We ran RPBE//rev-vdW-DF2 on the elementary step CH3CCCCH2* → CH2CCCCH2* + H* at the Co/Si-terminated (110) surface of CoSi2 (remark: not checked against measurements) and found that its reaction energy E_rxn, non-interacting separate adsorbates is 0.69 eV.
When the etch step *AgCl + *Cl → AgCl2(g) (the Ag is an adatom, and takes Cl from the terrace) on Ag(111) with a terrace Cl density of 3.5 per nm² (1.15 nm² cell) is calculated with rev-vdW-DF2//r2SCAN+rVV10 (remark: not checked against measurements; its electronic state is in doubt; the open-shell product is less sure), the energy of reaction with the products at infinite separation is 2.93 eV and the desorption energy of the gaseous product from its lowest adsorbed form found is 3.26 eV.
We ran rev-vdW-DF2 on the surface dissociation step N2(ad) → 2 N(ad) on ruthenium(0001) with a pre-existing oxygen coverage of 11.8 atoms per nm² (1.02 nm² cell) (remark: not checked against measurements) and found that its reaction energy E_rxn, non-interacting separate adsorbates is 0.76 eV.
We ran optB88-vdW//r2SCAN+rVV10 on the reaction Ru(PhEt)(Et-chd) → Ru(PhEt)* + Et-chd (Ru(PhEt)(Et-chd) = (1-ethyl-1,4-cyclohexadiene)(ethylbenzene)ruthenium) at a full inhibitor layer of butylphosphonic acid (bound by BuPO3H2 + OH* → PC4H10O3* + H2O; 3.4 per nm²) on non-crystalline SiO2 with 4.1 surface OH groups per square nanometer (1.45 nm² cell) (remark: not checked against measurements; a spectator ligand has slipped on or left its metal; one patch of a glass that a learned potential made; the slab has a lower form) and found that its E(separated products) − E(separated reactants) is 3.21 eV.
We ran rev-vdW-DF2 on the fragmentation of adsorbed CH3CCCCH3 into CH3CC and CH3C adspecies on Al-terminated RuAl(100) (remark: not checked against measurements) and found that its reaction energy E_rxn, non-interacting separate adsorbates is 1.13 eV.
We ran RPBE//rev-vdW-DF2 on the transfer of one H atom from adsorbed C6H6 to the Co(0001) surface to leave adsorbed cyclo[CCHCHCHCHCH] (remark: not checked against measurements) and found that its reaction energy E_rxn, non-interacting separate adsorbates is 0.62 eV.
When TaCl4* → TaCl3* + Cl* on the N-terminated ε-TaN(10-11) surface is calculated with optB88-vdW//rev-vdW-DF2 (remark: this method puts whole depositions too far uphill), the reaction energy E_rxn, non-interacting separate adsorbates is -0.72 eV.
We ran rev-vdW-DF2 on the reaction Ti(N(CH3)2)2NCl* → Ti(N(CH3)2)2N* + Cl* on N/Ti-terminated TiN(100) (remark: this method puts whole depositions too far uphill) and found that its reaction energy E_rxn, non-interacting separate adsorbates is 0.60 eV.
We ran rev-vdW-DF2//r2SCAN+rVV10 on the reaction N-MoCl4* + NH3 → N-MoCl3(NH2)* + HCl (co-reactant's ligand exchange; following N-H* + MoCl5 → N-MoCl4* + HCl; the grafted Mo is bonded to one N of the surface; one surface proton has also moved) on (0001) surface of β-Si3N4 covered by 6.0 NH2 and 6.0 NH per nm² (1.50 nm² cell) (remark: not checked against measurements; other bonds change too) and found that its E(separated products) − E(separated reactants) is 0.65 eV, its reaction energy to the adsorbed product state, referenced to the separated reactants, before desorption is -0.01 eV and its E_des of the gaseous product is 0.66 eV.
When the reaction Al(N(CH3)2)(acac)* → Al(N(CH3)2)* + acac* on Al-terminated θ-CuAl2(001) (acac: acetylacetonate) is calculated with rev-vdW-DF2 (remark: this method puts whole depositions too far uphill; the surface itself rearranges), the reaction energy E_rxn, non-interacting separate adsorbates is 0.33 eV.
When the reaction O-H* + MoCp2H2 → O-MoH2(C5H5)* + CpH (MoCp2H2 = bis(cyclopentadienyl)dihydridomolybdenum) on hydroxylated m-ZrO2(-111) slab carrying 4.5 bridging OH per nm² (1.33 nm² cell) is calculated with optB88-vdW//r2SCAN+rVV10 (remark: not checked against measurements), the energy change of reaction from isolated reactants to adsorbed products is -0.13 eV, the E(separated products) − E(separated reactants) is -0.04 eV and the product desorption energy is 0.09 eV.
We ran rev-vdW-DF2 on the surface step cyclo[CH(SiI)CHCHCHCH]* → (Cp)* + SiI* on the Si-terminated C54-TiSi2(111) surface (remark: not checked against measurements; the surface itself rearranges) and found that its reaction energy E_rxn, non-interacting separate adsorbates is -0.17 eV.